{"formula": "Ni5Si", "sg": "Cmmm", "case": "(010) slab, film thickness 20.4 Å", "xc": "PET-OMat-S (machine-learned potential)", "E_surf [J m-2]": 2.37}
{"formula": "Zr2Ti2N3", "sg": "C2/m", "case": "(001) slab, film thickness 10.2 Å", "xc": "DFT-r2SCAN", "E_surf [J m-2]": 2.11}
{"formula": "Eu2CN2Cl2", "sg": "C2/m", "case": "(100) surface, 14.2 Å film", "xc": "DFT-HSE06", "remark": "doubtful: it includes the strain energy of another functional's geometry", "E_surf [J m-2]": 0.74}
{"formula": "CdZn4SeTe4", "sg": "R3m", "case": "(11-20) slab, film thickness 6.4 Å", "xc": "DFT-HSE06", "E_surf [J m-2]": 0.26}
{"formula": "La3Bi2Te", "sg": "P-3m1", "case": "(11-20) slab, film thickness 9.2 Å", "xc": "DFT-HSE06", "remark": "doubtful: it includes the strain energy of another functional's geometry", "E_surf [J m-2]": 0.86}
{"formula": "CdInAsS", "sg": "R3m", "case": "(11-20) slab, film thickness 8.5 Å", "xc": "DFT-r2SCAN", "E_surf [J m-2]": 0.48}
{"formula": "cobalt metal", "sg": "P6/mmm", "case": "(0001) slab, film thickness 4.0 Å", "experiment": "Co (Fm-3m): mean surface energy 2.282 J/m² (high temperature, near melting point)", "xc": "DFT-HSE06", "remark": "doubtful: it includes the strain energy of another functional's geometry", "E_surf [J m-2]": 1.72}
{"formula": "CaNi2P4", "sg": "Fddd", "case": "(010) slab, film thickness 6.9 Å", "xc": "HISS", "remark": "doubtful: it includes the strain energy of another functional's geometry", "E_surf [J m-2]": 0.99}
{"formula": "K2Pb2AsSb", "sg": "P3m1", "case": "(11-20) surface, 6.6 Å film", "xc": "DFT-r2SCAN", "E_surf [J m-2]": 0.34}
{"formula": "SnGe7C2", "sg": "I-4m2", "case": "(100) surface, 7.4 Å film", "xc": "DFT-PBEsol", "E_surf [J m-2]": 0.70}
{"formula": "IrF3", "sg": "R-3c", "case": "(11-20) surface, 12.4 Å film", "xc": "r2SCAN+SOC", "remark": "doubtful: it includes the strain energy of another functional's geometry", "E_surf [J m-2]": 1.35}
{"formula": "platinum monosilicide", "sg": "I4/mcm", "case": "(110) slab, film thickness 11.6 Å", "xc": "DFT-r2SCAN", "E_surf [J m-2]": 0.95}
{"formula": "MgNiIn", "sg": "Pnma", "case": "(010) slab, film thickness 6.4 Å", "xc": "DFT-HSE06", "remark": "doubtful: it includes the strain energy of another functional's geometry", "E_surf [J m-2]": 1.01}
{"formula": "Sr2In2Al", "sg": "C2/m", "case": "(001) slab, film thickness 10.5 Å", "xc": "DFT-PBEsol", "E_surf [J m-2]": 0.66}
{"formula": "Mg3La4Ge", "sg": "P4/mmm", "case": "(110) slab, film thickness 8.3 Å", "xc": "DFT-HSE06", "remark": "doubtful: it includes the strain energy of another functional's geometry", "E_surf [J m-2]": 0.81}
{"formula": "Pd8AuIn2", "sg": "Immm", "case": "(001) surface, 12.0 Å film", "xc": "DFT-PBEsol", "E_surf [J m-2]": 1.64}